First-principles data

Formula; Space group; System; Method; Remark; Result
monoclinic Ga₂O₃; -; complex of nitrogen incorporated on the oxygen sublattice and fluorine incorporated on the oxygen sublattice, in its lowest form at each charge; DD-r2SCAN; "the pair may not be bound; not checked against measurements"; "lowest principal value of the defect elastic dipole, q = +2, Fermi energy at the valence-band maximum (expansion positive) -3.7 eV; middle eigenvalue of the elastic dipole tensor, charge state +2, EF at the valence band maximum (positive for lattice expansion) 8.2 eV; most positive principal value of the elastic dipole tensor for charge state +2, Fermi level pinned at the VBM (positive for an expansive defect) 11.5 eV"
Si2N2O; Cmc21; Fe on Si's site, in its lowest form at each charge; r2SCAN; "the supercell may bias an open shell's anisotropy; not checked against measurements"; "P_min (q = 0), lowest principal value of the elastic dipole tensor Pij (P > 0 for expansion) 0.5 eV; middle principal value of the elastic dipole tensor Pij at q = 0 (positive = expands the crystal) 5.2 eV; maximum eigenvalue of the elastic dipole tensor Pij for q = 0 (positive = expansive) 6.7 eV"
wurtzite GaN; P6₃mc, No. 186; rhenium incorporated on the gallium sublattice, in its lowest form at each charge; DD-r2SCAN; not checked against measurements; "P_min (q = 0), lowest principal value of the elastic dipole tensor Pij (P > 0 for expansion) 2.8 eV; middle principal value of the elastic dipole tensor Pij at q = 0 (positive = expands the crystal) 7.2 eV; maximum eigenvalue of the elastic dipole tensor Pij for q = 0 (positive = expansive) 7.2 eV"
4H-SiC; -; complex of a vacant carbon site and phosphorus incorporated on the silicon sublattice, in its lowest form at each charge; r2SCAN; not checked against measurements; "P_min (q = 0), lowest principal value of the elastic dipole tensor Pij (P > 0 for expansion) -18.7 eV; middle principal value of the elastic dipole tensor Pij at q = 0 (positive = expands the crystal) -2.4 eV; maximum eigenvalue of the elastic dipole tensor Pij for q = 0 (positive = expansive) 12.4 eV"